DFT results

| compound | space group | case | theory | remark | me* [mₑ] | experiment |
|---|---|---|---|---|---|---|
| La3Li3Pd2PtSi3 | No. 44 | - | r2SCAN meta-GGA | - | 0.28 | - |
| AgBr7K2 | No. 139 | - | r2SCAN meta-GGA | - | 0.20 | - |
| caesium hexafluorobromate (CsBrF6) | No. 166 | - | GLLB-SC | doubtful | 3.74 | - |
| Mg3O4V | No. 65 | - | DFT (PBEsol) | - | 0.36 | - |
| O8SSeTe2 | No. 8 | -1.6% uniaxial strain along [100] | DFT (PBEsol) | - | 0.50 | - |
| CsPZn | No. 187 | - | HSE06 hybrid DFT | - | 0.20 | - |
| cinnabar (mercuric sulfide) | No. 154 | at 1 GPa | DFT-LDA | - | 0.34 | HgS (sphalerite, F-43m) at ambient pressure: electron mass = 0.045 m_e |
| AgBeNaSe4Si | No. 5 | - | DFT (PBEsol) | - | 0.19 | - |
| CaCu2S2 | No. 164 | - | HSE12s | - | 0.23 | - |
| C8O4Se2 | No. 58 | - | DFT (PBEsol) | - | 2.29 | - |
| C4H4TlI3N2 | No. 2 | +1.5% uniaxial strain along [010] | rVV10 | doubtful | 1.57 | - |
| CuC2N3 | Cmcm | -2% uniaxial strain along [001] | HSE06+D3 | - | 0.46 | - |
| CdCl6InK | No. 149 | - | DFT (PBEsol) | - | 0.57 | - |
| 2H-CuO2Y | No. 194 | +2.4% biaxial strain in the (10-10) plane | HSE06 hybrid DFT | - | 0.68 | - |
| double perovskite La2LiO6Ru | - | +2.4% biaxial strain in the (001) plane | DFT (PBEsol) | doubtful: the gap is so narrow that the bands may be inverted | 1.45 | - |
| HgK2Se4Si | No. 121 | on the lattice of K2HgGeSe4 | DFT-LDA | doubtful | 0.46 | - |